DFT results

Y3Al4Ge2 in P31m; vdW-DF-C09; DOS near EF (about ±0.4 eV): 0.421 states/eV per atom
V₅RuGa₂ in P4̄m2, Fe_V (site 1 of 2), 1 of 20 replaced; hybrid DFT (HSE06); DOS near EF (about ±0.4 eV): 0.565 states/eV per atom
W₃MoGe₂Si₆ in C2/m; hybrid DFT (HSE06); DOS near EF (about ±0.4 eV): 0.076 states/eV per atom; polycrystalline shear modulus in the Voigt-Reuss-Hill approximation: 200.7 GPa; Young's modulus E in the Hill approximation: 465.2 GPa; Hill-averaged Poisson ratio: 0.159
Y₄AlSe₂ in P2₁/m, Va_Y⁰ (next to 2 Al and 2 Se), 28 atoms per supercell; MVS; DOS near EF (about ±0.4 eV): 0.619 states/eV per atom
SrCuNiP2 in I-4m2; DFT (r2SCAN); DOS near EF (about ±0.4 eV): 0.316 states/eV per atom
Rh₃Al₄ in R3̄m, Va_Al⁰ (13-fold site), 28 atoms per supercell; hybrid DFT (HSE06); DOS near EF (about ±0.4 eV): 0.365 states/eV per atom
Ta₂Co in I4/mcm, Sb_Ta, 1 of 16 replaced; DFT (PBEsol); DOS near EF (about ±0.4 eV): 0.928 states/eV per atom
V₄MoPt₅ in P4/mmm; SCAN+rVV10 (remark: doubtful: the cell isn't fully relaxed); DOS near EF (about ±0.4 eV): 0.632 states/eV per atom
Au₅Ag₄Al in P4/mmm, Pb_Al, 1 of 4 replaced; BEEF-vdW; DOS near EF (about ±0.4 eV): 0.270 states/eV per atom
ZrTi₂Mo in P4/mmm, vanadium-for-titanium substitution, 1 of 16 replaced; DFT (r2SCAN); DOS near EF (about ±0.4 eV): 1.337 states/eV per atom
MgZrAl in P6̄2m; DFT (PBEsol); DOS near EF (about ±0.4 eV): 0.580 states/eV per atom
Co₄Pt₃Pd in P4/mmm, Ga_Co (next to 4 Co, 4 Pd and 4 Pt), Ga doping level: 25%; DFT (PBEsol); DOS near EF (about ±0.4 eV): 1.030 states/eV per atom; DOS spin polarization near EF: -61.73 %; total magnetization of the cell: 6.73 μB; largest atomic spin magnetic moment: 1.921 μB